{"compound": "MgZn₂O₃", "space_group": "P3m1", "system": "(0001) in-plane biaxial strain of +0.75%", "method": "GGA-PBE", "lowest optical-branch frequency at the BZ center (negative for an imaginary mode) [1/cm]": 77.75}
{"compound": "Mg₃Bi₂", "space_group": "Pn3̄m", "method": "SevenNet-0 (machine-learned potential)", "lowest optical-branch frequency at the BZ center (negative for an imaginary mode) [1/cm]": -50.14}
{"compound": "ZrSn₂PtSe₈", "space_group": "C2/m", "method": "PET-OMAD-S (machine-learned potential)", "lowest optical-branch frequency at the BZ center (negative for an imaginary mode) [1/cm]": -76.92}
{"compound": "RuSi₂", "space_group": "Fm3̄m", "system": "same cell size and shape as CoSi₂", "method": "GGA-PBEsol", "lowest optical-branch frequency at the BZ center (negative for an imaginary mode) [1/cm]": 394.0}
{"compound": "ordered Zn₀.₂₅Cd₀.₇₅Te", "space_group": "P4̄3m", "system": "-3.6% strain along [110], no Poisson relaxation", "method": "GGA-PBE", "lowest optical-branch frequency at the BZ center (negative for an imaginary mode) [1/cm]": -56.77}
{"compound": "AlI₃", "system": "atomically thin sheet", "method": "r²SCAN", "lowest optical-branch frequency at the BZ center (negative for an imaginary mode) [1/cm]": 50.70}
{"compound": "NbMo₂", "space_group": "P3̄m1", "system": "[11̄00]–[0001] shear strain: +3%", "method": "GGA-PBE", "lowest optical-branch frequency at the BZ center (negative for an imaginary mode) [1/cm]": 195.3}
{"compound": "RbNaSe", "space_group": "F4̄3m", "method": "r²SCAN", "lowest optical-branch frequency at the BZ center (negative for an imaginary mode) [1/cm]": 101.6, "ε∞ (isotropic average)": 3.365}
{"compound": "orthorhombic BaBr₂", "space_group": "Pnma", "method": "r²SCAN", "lowest optical-branch frequency at the BZ center (negative for an imaginary mode) [1/cm]": 29.36, "ε∞ (isotropic average)": 3.418, "direction-averaged n(0)": 1.849, "lab value": "refractive index 1.75 (single value)"}
{"compound": "Tl₃BrI₂", "space_group": "P4/mmm", "method": "PET-OMAD-S (machine-learned potential)", "lowest optical-branch frequency at the BZ center (negative for an imaginary mode) [1/cm]": 13.88}
{"compound": "MgMn₆Ga₃As₃", "space_group": "P6̄m2", "method": "PET-OMat-S (machine-learned potential)", "lowest optical-branch frequency at the BZ center (negative for an imaginary mode) [1/cm]": 94.25}
{"compound": "NiSi", "space_group": "Pmmn", "system": "-1.5% uniaxial strain along [001]", "method": "r²SCAN", "lowest optical-branch frequency at the BZ center (negative for an imaginary mode) [1/cm]": 188.0}
{"compound": "AlGaSe₂Te", "space_group": "R3m", "method": "PBE+D3(BJ)", "lowest optical-branch frequency at the BZ center (negative for an imaginary mode) [1/cm]": -56.87}
{"compound": "In2PAs", "space_group": "P-4m2", "system": "+0.8% biaxial strain in the (110) plane", "method": "PET-MAD-S 1.6+D3(BJ) (machine-learned potential)", "lowest optical-branch frequency at the BZ center (negative for an imaginary mode) [1/cm]": 60.48}
{"compound": "MgCd₄S₃Se₂", "space_group": "Cm", "method": "SevenNet-0 (machine-learned potential)", "lowest optical-branch frequency at the BZ center (negative for an imaginary mode) [1/cm]": 41.91}
{"compound": "Mn3Fe8Co", "space_group": "R32", "method": "MEAM (force field)", "lowest optical-branch frequency at the BZ center (negative for an imaginary mode) [1/cm]": 84.30}